DFT results

OH-terminated SiO2(101) (α-cristobalite, single silanols, 4.9 OH nm⁻²), etch step (*O)3Si(NH2) + HF(g) + H2O(g) → (*O)2SiF(NH2) + *OH + H2O(g) (HF breaking the Si-O back bond, with H2O as the proton's relay), periodic slab with a lateral area of 1.63 nm²
functional: r2SCAN+rVV10
remark: not checked against measurements; a better way to the gas may need less
desorption energy E_des of the volatile product: 0.52 eV

amorphous Si3N4 surface with 4.3 NH2 nm⁻² and 4.3 NH nm⁻², reaction Mo(C6H6)2 → Mo(C6H6)* + C6H6, lateral cell area: 1.16 nm²
functional: HSE06-D3(BJ)//r2SCAN+rVV10
remark: not checked against measurements; its edge-sharing tetrahedra may be unusually reactive; one patch of a glass that a learned potential made; the slab has a lower form
E_des of the gaseous product: 0.59 eV

Si(001)-(2×1)-Cl surface, reaction Ge2H6(g) + Cl* → GeH3* + GeH3Cl(g) (exchange with a surface group; the two bonds swap partners) at a surface Si atom, 2.36 nm² slab cell
functional: rev-vdW-DF2//r2SCAN+rVV10
remark: not checked against measurements; includes a rearrangement after desorption; other bonds change too; the product isn't quite the equation's
desorption energy of the gas-phase product: -0.20 eV

Co(0001) with a terrace Br density of 4.8 per nm², etch step *CoBr + *Br → CoBr2(g) (the Co is an adatom, and takes Br from the terrace), lateral cell area of 0.84 nm²
functional: rev-vdW-DF2//r2SCAN+rVV10
remark: not checked against measurements; the open-shell product is less sure; the product is barely a minimum
desorption energy of the volatile product: 3.02 eV